{"compound": "bixbyite scandia", "system": "defect pair of Al on the Sc site and a vacant O site (AlSc–VO), energetically preferred configuration in each charge state", "method": "DD-r2SCAN", "remark": "not checked against measurements", "lowest principal elastic dipole moment at charge +2 and EF = Ev (positive sign: defect expands the lattice) [eV]": -11.3, "middle of the three eigenvalues of the elastic dipole P, charge state q = +2, Fermi level pinned at the VBM, P > 0 for expansion [eV]": -6.9, "elastic dipole tensor, max. principal value (q = +2, EF at VBM, > 0 for expansion) [eV]": -0.7}
{"compound": "N on O's site with added F near the interface of amorphous SiO2 on amorphous InGaZnO4", "system": "1.3 Å into the amorphous InGaZnO4 from interface 1", "method": "HISS", "remark": "one site in one model; includes a wider rearrangement of the stack; an unsure charge correction; its depth differs with its charge; the same calculation in HSE06 missed its lab check", "+6/+4 trap level above the valence band edge of amorphous InGaZnO4 [eV]": 1.43, "+4/+2 trap level above the valence band edge of amorphous InGaZnO4 [eV]": 2.36}
{"compound": "TiSi2", "space_group": "Fddd", "system": "randomly placed Hf atoms on Ti sites, 24.8 per 100 lattice sites, or 74% of the Ti sites", "method": "PBEsol", "shortest Ti–Ti distance [Å]": 3.25, "shortest Ti–Hf distance [Å]": 3.23, "shortest Ti–Si distance [Å]": 2.55, "shortest Hf–Hf distance [Å]": 3.23, "shortest Hf–Si distance [Å]": 2.61, "shortest Si–Si distance [Å]": 2.50}
{"compound": "a bilayer of ZrSSe (Se-Zr-S from the bottom) on SnSe2 in AbC BaC stacking", "system": "sites lettered from the bottom, anions in capitals, strained to a common lattice", "method": "LDA", "remark": "not checked against measurements", "VBM relative to the vacuum level above [eV]": -5.996, "CBM energy referenced to the top-surface vacuum level [eV]": -5.413}
{"compound": "reaction AlH3(N(CH3)3)* → AlH3* + N(CH3)3* on Mo(110) precovered with 3.6 N(CH3)2 per nm²", "system": "slab cell with a surface area of 1.12 nm²", "method": "RPBE//rev-vdW-DF2", "remark": "the layer rearranges into a higher form than its reference, and a lower one may exist; it may split as it lands; no saddle, and the path may rise further", "ΔE_max of the proposed path vs. adsorbed reactant [eV]": 0.77}
{"compound": "cubic yttria", "system": "Fe on the Y site (FeY), 6-fold O-coordinated Y site, mean distance 2.28 Å, total magnetic moment 3 μB for q = +2 and 4 μB for q = +1", "method": "HSE06", "remark": "the host also self-traps holes; such barriers missed their lab check, and real ones can be far lower", "hole capture barrier Eb (classical, CCD, initial charge state q = +1) [eV]": 0.06, "ΔEb for h⁺ capture (Marcus), initial charge state +1 [eV]": 0.07}
{"compound": "formation of CH* and adsorbed atomic carbon from CHC* on iridium (111) precovered with N at an areal density of 5.8 at./nm²", "system": "slab cell with a surface area of 1.03 nm²", "method": "optB88-vdW//rev-vdW-DF2", "remark": "not checked against measurements; the layer rearranges into a higher form than its reference, and a lower one may exist", "reaction energy for separately adsorbed reactants and products [eV]": 0.12}
{"compound": "CH3CH(CH3)OH* → CH3CH(CH3)O* + H* on Ru(0001) precovered with 1.3 hfac nm⁻²", "system": "1.59 nm² cell, hfac: hexafluoroacetylacetonate", "method": "harmonic transition-state theory on RPBE//rev-vdW-DF2", "remark": "the barrier may be too high, as the path starts above the reactants' lowest state; may be too fast, as any rise to the separated fragments isn't counted", "base-10 logarithm of the forward reaction rate constant in s⁻¹ at 200 °C": 3.1, "base-10 logarithm of the forward reaction rate constant in s⁻¹ at 300 °C": 4.9, "base-10 logarithm of the forward reaction rate constant in s⁻¹ at 400 °C": 6.1}
{"compound": "cubic diamond (carbon)", "system": "defect pair of an Al substitutional and an Al substitutional (AlC–AlC), energetically preferred configuration in each charge state", "method": "HSE06", "lowest principal elastic dipole moment at charge +1 and EF = Ev (positive sign: defect expands the lattice) [eV]": 22.5, "middle of the three eigenvalues of the elastic dipole P, charge state q = +1, Fermi level pinned at the VBM, P > 0 for expansion [eV]": 54.4, "elastic dipole tensor, max. principal value (q = +1, EF at VBM, > 0 for expansion) [eV]": 63.4}
{"compound": "OH-terminated α-cristobalite SiO2(101) with 4.9 OH nm⁻² as single silanols", "system": "reaction O-SiHCl2* + N2O → O-SiCl2(OH)* + N2 (oxidant's insertion; following O-H* + SiHCl3 → O-SiHCl2* + HCl; the grafted Si is bonded to one O of the surface), A_cell = 1.63 nm²", "method": "transition-state theory on HSE06-D3(BJ)//r2SCAN+rVV10 with a CCSD(T) cluster correction", "remark": "not checked against measurements", "common logarithm of the reaction rate in s⁻¹ per open site under 1 Torr of reactant gas at 100 °C": -21.4, "common logarithm of the reaction rate in s⁻¹ per open site under 1 Torr of reactant gas at 200 °C": -16.2, "common logarithm of the reaction rate in s⁻¹ per open site under 1 Torr of reactant gas at 300 °C": -12.7, "common logarithm of the reaction rate in s⁻¹ per open site under 1 Torr of reactant gas at 400 °C": -10.3, "lg(k/s⁻¹) for passage over the barrier from the adsorbed state at 100 °C": -14.9, "lg(k/s⁻¹) for passage over the barrier from the adsorbed state at 200 °C": -9.1}
{"compound": "orthorhombic MgZnO2 (Pmc2₁) doped with Zr at 3.12% of the Mg sites, i.e. 6.6×10²⁰ Zr per cm³", "system": "chemically ordered alloy, periodic neutral impurities, r2SCAN lattice of the undoped host, spin-orbit coupling neglected", "method": "LAK on r2SCAN geometries", "remark": "the same calculation in HSE06 missed its lab check", "BM shift (undoped host, RBA, same electron density n) [eV]": 1.094, "electron optical mass (pristine host, rigid-band model, same carrier concentration) [m_0]": 0.505, "unscreened plasma energy Ep for an equal density of conduction electrons in the frozen band structure of the undoped crystal [eV]": 1.90}
{"compound": "hafnia (HfO2)", "space_group": "Pca21", "system": "defect pair of C on the O site and a vacant O site (CO–VO), charge +1, spin 1/2, on the O site with 4 Hf at a mean 2.18 Å and the O site with 4 Hf at a mean 2.18 Å, about C1 symmetry, nucleus: O with 3 Hf at 2.03 to 2.13 Å, 2.78 Å from the atom with the most spin", "method": "HSE06", "remark": "this charge is never the stable one; the electron may be partly the host's own", "PAW-sphere p spin population of the atom [electrons]": 0.031}
{"compound": "rocksalt-structured AlN with 4.17% of its cation sites taken by Be and 4.17% by Si", "system": "σ = 0, single SQS configuration, Al44Be2Si2N48", "method": "r2SCAN+rVV10", "remark": "this method missed its lab check", "energy above the wurtzite phase [meV per formula unit]": 352.3}
{"compound": "Al2O3 on SiO2 (both amorphous)", "system": "O atom (bonded to 3 Al at 1.78 to 1.84 Å; 2.5 Å from the defect's centre; 5.3 Å into the amorphous Al2O3 from the interface) at an O vacancy (charge 0; 5.2 Å into the amorphous Al2O3 from the interface) in a stack", "method": "PBEsol ΔSCF on HSE06 geometries", "remark": "atoms' shifts narrowly missed their lab check; one small model of the interface", "O 1s binding energy shift relative to the average inside the defect-free amorphous Al2O3 [eV]": -0.14, "oxygen 1s chemical shift excluding final-state screening, referred to the average photoemission line inside the amorphous Al2O3 film without the defect [eV]": 0.16, "O 1s CLS, screening part (ref. mean line inside defect-free a-Al2O3) [eV]": -0.30}
{"compound": "beta-Ga2O3", "space_group": "C2/m", "system": "C on O's site next to Sn on Ga's site, in its lowest form at each charge", "method": "r²SCAN", "remark": "not checked against measurements", "lowest principal elastic dipole moment at charge -1 and EF = Ev (positive sign: defect expands the lattice) [eV]": 16.6, "middle of the three eigenvalues of the elastic dipole P, charge state q = -1, Fermi level pinned at the VBM, P > 0 for expansion [eV]": 19.1, "elastic dipole tensor, max. principal value (q = -1, EF at VBM, > 0 for expansion) [eV]": 20.0}
{"compound": "Si_C near the SiO2/4H-SiC polar-face interfaces (model 3)", "system": "distance 5.8 Å into the 4H-SiC layer from interface 2, 4H-SiC C-face (000-1) / SiO2, site with 4 bonds to Si", "method": "r²SCAN", "remark": "one site in one model; the same calculation in HSE06 missed its lab check", "effective correlation energy U for defect charge q = +1 [eV]": 0.40}
{"compound": "amorphous In-Ga-Zn oxide (In:Ga:Zn = 1:3:6)", "system": "O atom (bonded to 1 In, 1 Ga and 1 Zn; 1.65 Å from the defect) at interstitial H (charge -1; as a hydroxyl; nearest metals Zn at 2.4 Å, In at 2.6 Å, Ga at 2.6 Å, Ga at 2.6 Å and Zn at 2.7 Å)", "method": "HSE06 on r2SCAN geometries", "remark": "such values missed their lab check; a learned potential made the glass; metals trap two of the electrons, and in HSE06 such forms are almost never as stable as charge +1", "¹⁷O C_Q [MHz]": 4.11}
{"compound": "clean Ta(110)", "system": "F atom (in FS; bonded to S) of reacted SF6 (split into FS (on Ta) and 5 × F (on Ta)), θ = 0.81 nm⁻²", "method": "PBEsol ΔSCF on r2SCAN+rVV10 geometries", "remark": "not checked against measurements; other products may be lower", "F 1s binding energy shift relative to F bonded to S in gas-phase SF6 (work function of the adsorbate-free surface added) [eV]": -6.33}
{"compound": "non-crystalline In-Ga oxide of metal composition In:Ga = 1:5", "system": "O atom (bonded to 3 Ga; 3.77 Å from the defect) at an O vacancy holding two H (charge +2; as one H on metal and a hydroxyl; the missing O was bonded to 3 Ga; nearest metals Ga at 1.9 Å, Ga at 1.9 Å, Ga at 3.1 Å, Ga at 3.8 Å and Ga at 3.9 Å)", "method": "r²SCAN", "remark": "not checked against measurements; a learned potential made the glass; without the cell's charged background, about 0.2 eV higher per unit of positive charge; with the core hole its sign may differ", "initial-state ΔBE(O 1s) vs. the O mean in the defect-free film [eV]": -0.10, "O 1s binding energy shift in the initial-state approximation, relative to the same atom without the defect [eV]": 0.27}
{"compound": "second transition state in the aqueous cleavage of the Si-C bond of Si(OH)3-CF3 (a cluster model of a low-k film, as made or after a plasma) by F⁻", "system": "3 further explicit waters, etchant at 1 mol/L, associative path; at this point: Si-C breaks and H transfer", "method": "B3LYP-D4/C-PCM", "interatomic distance r(Si-C) for the bond to the departing group [Å]": 2.942, "magnitude of the imaginary frequency ν‡ [cm^-1]": 120}
{"compound": "ScAl", "space_group": "Pm-3m", "system": "Ar interstitial (Ar(i)), Ar partial pressure 1 bar, compound phases not considered", "method": "PBEsol on rescaled r2SCAN geometries", "remark": "not checked against measurements", "base-10 logarithm of the solid solubility of argon at 100 °C in atoms per matrix atom": -101.7, "base-10 logarithm of the solid solubility of argon at 400 °C in atoms per matrix atom": -59.4, "base-10 logarithm of the solid solubility of argon at 800 °C in atoms per matrix atom": -39.7}
{"compound": "Ge–O scission of Ge(OH)F2–OSiH3 (cluster model of SiGe oxide) by H2O2 in aqueous solution, O–O bond conserved", "system": "3 additional explicit H₂O, etchant at 1 mol L⁻¹, associative reaction path", "method": "LC-ωPBE-D3(BJ)/SMD//B3LYP-D4", "remark": "this method missed its lab check; no saddle was found, so a constrained structure stands in for it; in ωB97M-V/SMD it lies below a neighboring minimum, so is no barrier from that side", "relative Gibbs energy of TS1 (Ge-O formation, 25 °C, separated reactants taken as zero) [kJ mol⁻¹]": 25.8}
{"compound": "indium(III) phosphide (InP)", "space_group": "F-43m", "system": "indium vacancy in the core of the 30° In-core Shockley partial, Burgers vector 1/6⟨112⟩, line along ⟨110⟩, glide plane (111), core structure: glide set, with its core atoms paired along the line, one defect per 16.7 Å of line", "method": "r²SCAN", "remark": "this method missed its lab check in Si; the core shifts or is rebuilt, so it depends on the defects' spacing; includes the potential of a charged line, which depends on the cell; a neighbour fills the vacancy at the core or in the bulk", "dislocation binding energy of the defect with charge +1, positive if attractive [eV]": 1.93}
{"compound": "clean Al(111)", "system": "band of the antisymmetric Al-N stretch of N bonded to two Al and two C (mixed with the skeletal bend at N bonded to two Al and two C; one mode per cell) at the reacting site before the step SiMe3* → SiMe2* + Me* (earlier: SiMe3(NMe2) dissociates at its bond to NMe2), 1.1 nm² per periodic cell", "method": "PBEsol", "average length of the bonds undergoing the stretching vibration [Å]": 2.047}
{"compound": "non-crystalline In-Zn oxide of metal composition In:Zn = 2:1", "system": "O atom (bonded to 4 In; 3.15 Å from the defect) at interstitial H (charge +1; as a hydroxyl; nearest metals In at 2.7 Å, In at 2.8 Å, Zn at 2.8 Å, In at 2.9 Å and In at 3.1 Å)", "method": "LAK on r2SCAN geometries", "remark": "such values missed their lab check; a learned potential made the glass", "¹⁷O C_Q [MHz]": 2.51}
{"compound": "α-Al2O3", "space_group": "R-3c", "system": "Ta on Al's site, charge +1, spin 1/2, about C1 symmetry, nucleus: O with 3 Al at 1.85 to 1.99 Å and 1 Ta at 2.01 Å, 2.01 Å from the atom with the most spin", "method": "DD-PBE0 on HSE06 geometries", "a_iso(¹⁷O) [MHz]": -0.09, "anisotropic ¹⁷O hyperfine coupling constant b (A∥ = a + 2b) [MHz]": -7.39, "quadrupolar coupling constant χ of oxygen-17 [MHz]": 2.65, "N↑ − N↓ in the atom's Voronoi cell [electrons]": 0.067}
{"compound": "diffusion of the interstitial F in bulk MnP-type NiSi", "method": "r²SCAN", "remark": "not checked against measurements; a path might leave an antisite behind; some host atoms leave their sites in the lowest form", "Em [eV]": 0.68}
{"compound": "gaseous Nb(NtBu)(OH)3", "system": "name: (tert-butylimido)trihydroxoniobium", "method": "binary-encounter-Bethe (BEB) theory on G0W0 levels//ωB97X-D3(BJ)", "remark": "not checked against measurements", "kiz (Maxwellian, Te = 2 eV) [m³/s]": 5.1e-16, "kiz (Maxwellian, Te = 3 eV) [m³/s]": 4.4e-15, "kiz (Maxwellian, Te = 5 eV) [m³/s]": 3e-14, "kiz (Maxwellian, Te = 10 eV) [m³/s]": 1.6e-13}
{"compound": "V_O+H complex in a-SnZnO with Sn:Zn = 1:2", "system": "mean over sites, Fermi level at the conduction band minimum, against ½O2 and ½H2", "method": "DD-PBE0", "remark": "a learned potential made the glass; not checked against measurements", "formation energy in charge state +1 [eV]": 3.58}
{"compound": "N diffusion along the coincidence interface of Ru(0001) with Si-terminated 3C-SiC(111)", "system": "matched at 4:3 surface cells, rotated by 30°, SiC strained by 1.4% and 1.4%", "method": "PBEsol", "remark": "the same calculation in r2SCAN missed its lab check; an idealized interface", "migration activation energy Em of the N interstitial along [2-1-10] [eV]": 1.66, "migration activation energy Em of the N interstitial along [01-10] [eV]": 1.66}
{"compound": "amorphous In-Zn oxide (In:Zn = 1:2)", "system": "O atom (bonded to 1 In and 3 Zn at 1.96 to 2.09 Å), defect-free, quenched sample 4", "method": "HSE06 on r2SCAN geometries", "remark": "such values missed their lab check; a learned potential made the glass", "¹⁷O C_Q [MHz]": 1.96}
{"compound": "tantalum mononitride (TaN)", "space_group": "P-62m", "system": "ε polymorph, pulled along [0001] with the five other stress components held at zero", "method": "r²SCAN", "remark": "past the first instability in r2SCAN", "tensile stress (true) at 20% extension [GPa]": 67.1, "tensile stress (true) at 22.5% extension [GPa]": 70.9, "tensile stress (true) at 25% extension [GPa]": 74.1, "tensile stress (true) at 27.5% extension [GPa]": 76.7, "tensile stress (true) at 30% extension [GPa]": 78.6, "tensile stress (true) at 32.5% extension [GPa]": 79.5}